{"formula": "C interstitial at the asymmetric Σ75 (3 4̄ 0)/(2 1̄1 10) grain boundary in bcc Mo (52.2°)", "case": "140 sites prescreened with a machine-learned potential, this one at rank 133 from the most stable, 0.67 solute atoms per square nanometre", "xc": "PBEsol", "remark": "not checked against measurements", "solute energy relative to that at its most favourable site in bulk Mo (negative values indicate a segregation tendency) [eV]": 0.02}